I4/mcm Zr₂Ni(211)/P4₂/mnm ZnSb₂O₆(100) interface
functional: r2SCAN+rVV10
closest atomic contact across the interface: 1.95 angstrom
potential step due to the interface dipole: -2.08 eV